Computed values

compound	symmetry	method	result
Ag2InF5	Cmcm	r²SCAN	formation energy -1.95 eV per atom
Sr2Au3ZnGe4	P-4m2	r²SCAN	intraband plasma frequency 4.59 eV; Fermi velocity v$_{F}$ (rms) 7.15 ×10⁵ m/s; bulk resistivity × electron mean free path 17.9 ×10⁻¹⁶ Ω m²; lowest plasma frequency ω$_{p}$ 3.35 eV; maximum Drude plasma frequency 5.09 eV; ρ$_{0λ}$ along the best axis 14.5 ×10⁻¹⁶ Ω m²
Bi$_{12}$GaO$_{20}$	I23, no. 197	r²SCAN	bare Drude plasma energy 1.07 eV; lowest plasmon energy ħω_pl 0.56 eV; above-plasmon transparency window width 0.82 eV; absorptance averaged over the solar spectrum in the opaque limit 83 %; daylight transmittance of a 10 nm film 90 %; mean imaginary dielectric constant ε₂ due to interband transitions at wavelengths of 800 to 2500 nm 0.67
Cs$_{2}$BaHgF$_{6}$	Fm$\bar{3}$m, no. 225	r²SCAN	NN Hg–F separation 2.30 Å; NN Ba–F separation 2.52 Å; NN Cs–F separation 3.40 Å
La$_{3}$P$_{2}$	R$\bar{3}$m, no. 166	r²SCAN+rVV10	PDOS(E$_{F}$) of lanthanum 5d orbitals per eV per atom of La 0.47; PDOS(E$_{F}$) of lanthanum 4f orbitals per eV per atom of La 0.052; PDOS(E$_{F}$) of phosphorus 3p orbitals per eV per atom of P 0.057
VMnFe$_{14}$	Cmmm, no. 65	r²SCAN	intraband plasma frequency 4.49 eV; Fermi velocity v$_{F}$ (rms) 3.80 ×10⁵ m/s; bulk resistivity × electron mean free path 11.3 ×10⁻¹⁶ Ω m²; lowest plasma frequency ω$_{p}$ 4.37 eV; maximum Drude plasma frequency 4.60 eV; ρ$_{0λ}$ along the best axis 10.0 ×10⁻¹⁶ Ω m²
La$_{2}$Pt$_{3}$ZnP$_{4}$	P$\bar{4}$m2, no. 115	r²SCAN	PDOS(E$_{F}$) of lanthanum 5d orbitals per eV per atom of La 0.24; PDOS(E$_{F}$) of lanthanum 4f orbitals per eV per atom of La 0.077; PDOS(E$_{F}$) of platinum 5d orbitals per eV per atom of Pt 0.12; PDOS(E$_{F}$) of zinc 3d orbitals per eV per atom of Zn 0.010; PDOS(E$_{F}$) of phosphorus 3p orbitals per eV per atom of P 0.16
BiAuS$_{2}$	P2/c, no. 13	r²SCAN+rVV10	formation energy -0.25 eV per atom
GaAlBi	P21/m	r²SCAN	worst-axis ρ$_{0λ}$ 18.2 ×10⁻¹⁶ Ω m²
CeCoAl4	Pmma	r²SCAN	volume 17.5 Å3/atom
Sr$_{2}$MgAg$_{2}$	C2/c, no. 15	r²SCAN	perceptual lightness L* 89; a* value 1; CIELAB b* 2; C* 2
Cu$_{7}$Ag	Cmmm, no. 65	r²SCAN	bare Drude plasma energy 8.52 eV; smallest principal value of unscreened ħω_p 8.36 eV; negative of the ratio of the real to the imaginary part of the permittivity at 633 nm 1.4; absorptance averaged over the solar spectrum in the opaque limit 19 %; daylight transmittance of a 10 nm film 41 %; spectral extent of optical hyperbolicity 0.00 eV